Within r²SCAN+rVV10, an O atom (bonded to 3 Si of the surface) of reacted O3 (split into 2 × O (on Si) and O (on Co and Si)) on clean Si-Co-Si trilayer-terminated CoSi<sub>2</sub>(111) (areal coverage of 0.91 per square nanometer) (remark: other products may be lower) is found to have a shortest adsorbate–surface O–Si distance of 1.77 Å, a max. O-Si bond length (adsorbate-substrate) of 1.81 Å and a z − z(top heavy atom of the adsorbate-free surface) of -1.4 Å.
A surface O atom (bonded to 2 Si; 2.5 Å below the surface's top heavy atom; one of 16 alike) of fluorine-terminated (101) surface of α-cristobalite SiO<sub>2</sub> with 4.9 F atoms/nm² was studied in r²SCAN+rVV10, where its minimum bond distance r<sub>min</sub>(O–Si) equals 1.61 Å and its maximum O–Si bond length equals 1.62 Å.
Within r²SCAN+rVV10, an O atom (bonded to 2 Si of the surface) of reacted N2O (split into N2 (with no bond to the surface) and O (on Si)) on bare Si(100), with buckled dimers (p(2×2)) (coverage 0.85 per nm²) (remark: other products may be lower) is found to have a shortest adsorbate–surface O–Si distance of 1.62 Å, a max. O-Si bond length (adsorbate-substrate) of 1.68 Å and a z − z(top heavy atom of the adsorbate-free surface) of -0.4 Å.